crystal & space group & case & method & Einstein frequency along the stiffest axis (all other atoms fixed) [cm^-1] & single-atom vibrational frequency along the axis of intermediate stiffness with all other atoms frozen [cm^-1] & lowest vibrational wavenumber from the single-atom partial Hessian (all other atoms frozen) [cm^-1] \\
\hline
low quartz (silicon(IV) oxide) & - & carbon dopant on an oxygen site, charge -2, C1 symmetry, atom: the defect's C, with 3 Si as neighbours & DFT-r2SCAN & 1026 & 945 & 403 \\
β-trisilicon tetranitride & P6₃/m, hexagonal & pair made of a carbon dopant on a silicon site and a missing nitrogen atom, charge +3, Cs symmetry, atom: the defect's C, with 3 N as neighbours & DFT-r2SCAN & 1099 & 1044 & 690 \\